First-principles data

NiAs-type nickel bismuthide(11-20) surface (P63/mmc, hexagonal), film thickness 8.2 Å by WC -> density of states within about 0.4 eV of the Fermi level 0.672 states/eV per atom